DFT results

monoclinic Sm2RuGe2 (samarium ruthenium germanide) (space group C2/m) was studied in r²SCAN, where its E_form equals -0.84 eV atom⁻¹. Within r2SCAN with HSE06 band edges, Sb on the Sn site in monoclinic TiSnO4 (titanium tin oxide) (space group Cm) (2a site (0.68, 0, 0.65), most favorable growth conditions for the defect) is found to have a formation energy (charge 0, Fermi level at VBM) of 0.35 eV. SrLa2IrO6 (space group P21/c) was studied in r²SCAN, where its Ir-site Vzz equals -32.1 ×10²¹ V/m², its asymmetry parameter η of the Ir EFG tensor equals 0.28, its size of the Ir NMR quadrupolar coupling CQ equals 634 MHz and its highest NQR transition frequency for Ir equals 321 MHz. Within r2SCAN+rVV10, monoclinic TeSe2 (space group C2) is found to have a calculated SOC-corrected band gap of 0.67 eV. orthorhombic SrAuNpTe3 (strontium gold neptunium telluride) (space group Cmcm) was studied in r2SCAN+rVV10, where its Au-site Vzz equals -6.86 ×10²¹ V/m² and its asymmetry parameter η of the Au EFG tensor equals 0.94. triclinic Na(O2)F2 (space group P-1) was studied in r2SCAN+rVV10 shifted to the HSE06 gap, where its refractive index n (λ = 589 nm) equals 3.10. Hf2Co2Zn3 (space group C2/m) was studied in r2SCAN with spin–orbit coupling, where its magnetic anisotropy constant K equals 0.23 MJ/m³ and its E_MCA equals 0.077 meV per magnetic atom. monoclinic Sr5Ca3Mn7TiO24 (space group Cm) was studied in r²SCAN, where its MFA critical temperature Tc equals 177 K and its Weiss temperature θW equals -280 K. rhombohedral TlBiTe2 (thallium bismuth telluride) (space group R-3m) was studied in r2SCAN+rVV10, where its DOS at EF with SOC equals 0.007 per eV per atom. orthorhombic Y3RhIr2Zn2In (space group Amm2) was studied in r²SCAN, where its asymmetry parameter η of the Rh EFG tensor equals 0.14, its Ir-site Vzz equals 23.9 ×10²¹ V/m², its asymmetry parameter η of the Ir EFG tensor equals 0.03, its size of the Ir NMR quadrupolar coupling CQ equals 473 MHz and its highest NQR transition frequency for Ir equals 236 MHz. cubic Ir3InB (iridium indium boride) (space group Pm-3m) was studied in r²SCAN, where its Ir-site Vzz equals -13.4 ×10²¹ V/m², its asymmetry parameter η of the Ir EFG tensor equals 0.00, its size of the Ir NMR quadrupolar coupling CQ equals 265 MHz and its highest NQR transition frequency for Ir equals 133 MHz. The 121Sb Mössbauer resonance in tetragonal CaLaSb (calcium lanthanum antimonide) (space group I4/mmm) was studied in r2SCAN+rVV10, where its antimony nuclear quadrupole coupling e²Qq equals 0.38 mm/s and its Sb-site Vzz equals -0.87 ×10²¹ V/m². monoclinic KYBeF6 (potassium yttrium beryllium fluoride) (space group P21/m) (temperature: 300 K) was studied in r²SCAN, where its median mean free path of heat carriers equals 2.5 nm and its thermal-conductivity-weighted median phonon lifetime equals 1.1 ps. Within r²SCAN, monoclinic Ca-Pt-Au compound Ca8PtAu2 (space group C2/m) is found to have a Pt-site Vzz of -7.68 ×10²¹ V/m², an asymmetry parameter η of the Pt EFG tensor of 0.95, an Au-site Vzz of -13.9 ×10²¹ V/m², an asymmetry parameter η of the Au EFG tensor of 0.54, a size of the Au NMR quadrupolar coupling CQ of 184 MHz and a highest NQR transition frequency for Au of 96.2 MHz. Mn on the Si site in monoclinic BaSi7N10 (space group Pc) (2a site (0.42, 0.03, 0.34), most favorable growth conditions for the defect) was studied in r2SCAN with HSE06 band edges (remark: further charges may be stable), where its formation energy (charge +2, Fermi level at VBM) equals 0.85 eV. rhombohedral RbCoAsO4 (space group R-3) was studied in r2SCAN+U, where its antiferromagnetic ordering temperature equals 7.2 K. Within r2SCAN with spin–orbit coupling, hexagonal RbYTe2 (rubidium yttrium telluride) (space group P63/mmc) is found to have a S_undoped(600 K) with DOS scattering of 490 μV K⁻¹. tetragonal Nb-Mn-Pd compound NbMn3Pd12 (space group P4/mmm) was studied in r2SCAN with spin–orbit coupling, where its magnetic anisotropy constant K equals 0.12 MJ/m³, its E_MCA equals 0.062 meV per magnetic atom, its magnetocrystalline anisotropy field μ₀H_A equals 0.45 T, its magnetic hardness parameter κ equals 0.57 and its theoretical maximum energy product equals 96 kJ/m³. Within r²SCAN, RbC4O2N2H3S (space group C2/m) (at 300 K) is found to have a b-axis κph within one 100 nm crystallite of 1.6 W/mK and an intragranular κ_lat along the c axis (grain size 100 nm) of 0.68 W/mK. Within r2SCAN+rVV10, the Cr(100)/single-layer SnS contact (remark: the sheet didn't stay whole) is found to have an interlayer distance of 1.561 Å. YAu2Al3 (space group P6/mmm) was studied in r²SCAN, where its Au-site Vzz equals -17.7 ×10²¹ V/m², its asymmetry parameter η of the Au EFG tensor equals 0.00, its size of the Au NMR quadrupolar coupling CQ equals 234 MHz and its highest NQR transition frequency for Au equals 117 MHz. tetragonal Sr-La-Y-Fe compound SrLaY2Fe (space group P4/mmm) was studied in r²SCAN, where its antiferromagnetic ordering temperature equals 285 K, its MFA critical temperature Tc equals 386 K, its Weiss temperature θW equals 81 K, its energy width of the spin-wave spectrum equals 203 meV and its maximum spin wave speed c_max equals 65 km s⁻¹. rhombohedral La-Au-In compound LaAu3In7 (space group R-3c) was studied in r²SCAN, where its Au-site Vzz equals -9.04 ×10²¹ V/m² and its asymmetry parameter η of the Au EFG tensor equals 0.44. Within r2SCAN with spin–orbit coupling, orthorhombic La-Co-Zn compound LaCo2Zn5 (space group Immm) is found to have a magnetic anisotropy constant K of 0.26 MJ/m³ and an E_MCA of 0.11 meV per magnetic atom. Within HSE06, the H interstitial in orthorhombic Ga3Al2P3S3 (space group Pmm2) is found to have an ε(+/-) − Ev of 1.85 eV and an Ec − ε(+/-) of 0.82 eV. monoclinic Rh-Pt compound RhPt (space group C2/m) was studied in r²SCAN, where its Pt-site Vzz equals 1.13 ×10²¹ V/m² and its asymmetry parameter η of the Pt EFG tensor equals 0.01. Electrons in SrZnSi (space group P63/mmc) was studied in r2SCAN with spin–orbit coupling (remark: The undoped crystal's own electrons and holes change the coefficient by 10 μV/K or more up to 10²¹ per cm³ at 300 K, up to 10²¹ at 600 K and up to 10²¹ at 900 K, and the second set's often at heavier doping and lower temperature too. Those values hang on the overlap, and on giving electrons and holes the same relaxation time. r2SCAN can close a real gap. HSE06 gives these bands no gap), where its absolute Seebeck coefficient S(T = 300 K) at doping level N = 1e+18 cm⁻³ equals -8 μV K⁻¹, its absolute Seebeck coefficient S(T = 300 K) at doping level N = 1e+19 cm⁻³ equals -8 μV K⁻¹ and its absolute Seebeck coefficient S(T = 300 K) at doping level N = 1e+20 cm⁻³ equals -9 μV K⁻¹. tetragonal Cs2PdHg2H4 (cesium palladium mercury hydride) (space group I4/mmm) was studied in r2SCAN shifted to the HSE06 gap, where its long-wavelength limit of the optical refractive index n∞ equals 3.33 and its refractive index n (λ = 589 nm) equals 1.89. Within r2SCAN with spin–orbit coupling, electrons in LaPdP (space group P63/mmc) (remark: The undoped crystal's own electrons and holes change the coefficient by 10 μV/K or more up to 10²¹ per cm³ at 300 K, up to 10²¹ at 600 K and up to 10²¹ at 900 K, and the second set's often at heavier doping and lower temperature too. Those values hang on the overlap, and on giving electrons and holes the same relaxation time. r2SCAN can close a real gap. HSE06 gives these bands no gap) is found to have an absolute Seebeck coefficient S(T = 600 K) at doping level N = 1e+18 cm⁻³ of -6 μV K⁻¹ and an absolute Seebeck coefficient S(T = 600 K) at doping level N = 1e+20 cm⁻³ of -8 μV K⁻¹. Within r2SCAN with HSE06 band edges, C on the Y site in cubic Y2O3 (Wyckoff position 24d at (0.28, 0, 0.25), chemical potential limit that minimizes the defect formation energy) is found to have an E_form (EF at midgap) of 3.43 eV. Within r2SCAN with spin–orbit coupling, tetragonal CrSnVO6 (chromium tin vanadium oxide) (space group P42nm) is found to have a magnetic anisotropy constant K of -0.020 MJ/m³ and an E_MCA of -0.012 meV per magnetic atom. Within r2SCAN with spin–orbit coupling, orthorhombic SrYCuSe2S (space group Cmcm) is found to have a σ/τ at zero doping and T = 600 K of 1e-05 ×10¹⁸ per Ω m s.